Calculations on the reaction C-H* + RuO4 → C-(RuO4·H)* at a full inhibitor layer of 1,3-dimethylimidazol-2-ylidene (bound by IMe + H* → C5H9N2*; 0.7 per nm²) on methylated amorphous SiO2 (a model of SiOCH), with 2.8 Si-CH3 and 1.4 OH per nm² (1.45 nm² cell, gas at 10 Pa) with transition-state theory on HSE06-D3(BJ)//r2SCAN+rVV10 (remark: not checked against measurements; an unconfirmed saddle; one patch of a glass that a learned potential made; the product can fall back, so it assumes a further step that takes 1 s; the slab may have a lower form; with estimated vibrations) yield a log10 of the site-normalised net rate (s⁻¹) at 150 °C, parallel reactions not considered of -7.1, a log10 of the site-normalised net rate (s⁻¹) at 250 °C, parallel reactions not considered of -5.7 and a log10 of the site-normalised net rate (s⁻¹) at 350 °C, parallel reactions not considered of -4.8.